L21 AgAuZn2 by r²SCAN -> magnetic moment 0.0 μB per atom
Hf26Fe in I23 by r²SCAN (remark: the magnetic order is undecided) -> magnetic moment 0.0 μB per atom